{"formula": "monoclinic MgCrF5", "sg": "C2/c", "case": "on the lattice of MnCrF5", "xc": "vdW-DF-C09", "largest local spin magnetic moment μ_spin [μ_B]": 2.742}
{"formula": "KCrS2O8", "sg": "P-3", "xc": "hybrid DFT (HSE06)", "largest local spin magnetic moment μ_spin [μ_B]": 2.849}
{"formula": "monoclinic iron(II) diphosphate", "sg": "C2/m", "case": "+0.5% uniaxial strain along [010]", "xc": "DFT-PBEsol", "largest local spin magnetic moment μ_spin [μ_B]": 3.604, "strain energy Es [meV/atom]": 0.044, "uniaxial stress (+ tensile, − compressive) [GPa]": 0.521}
{"formula": "CrTi2HfC2N2", "sg": "Cm", "case": "Cm order with 42% unlike pairs", "xc": "hybrid DFT (HSE06)", "largest local spin magnetic moment μ_spin [μ_B]": 2.724}
{"formula": "orthorhombic ordered MoIn0.5Ga0.5O4", "sg": "Imm2", "xc": "hybrid DFT (HSE06)", "largest local spin magnetic moment μ_spin [μ_B]": 1.053}
{"formula": "tetragonal titanium(III) oxyfluoride", "sg": "P4_12_12", "case": "on the lattice of VOF", "xc": "OFR2", "largest local spin magnetic moment μ_spin [μ_B]": 0.904}
{"formula": "trigonal SrFe2O6", "sg": "P-31m", "xc": "mTASK", "remark": "not the ground state", "largest local spin magnetic moment μ_spin [μ_B]": 2.904}
{"formula": "cubic KFeTa2O6", "sg": "Fm-3m", "xc": "DFT-PBEsol", "remark": "not the ground state", "largest local spin magnetic moment μ_spin [μ_B]": 3.276, "Poisson's ratio (Voigt–Reuss–Hill average)": 0.302, "vL (polycrystal) [km s⁻¹]": 6.801, "transverse sound velocity vt of the polycrystalline aggregate [km s⁻¹]": 3.619, "Debye temperature derived from elastic moduli [K]": 519.6}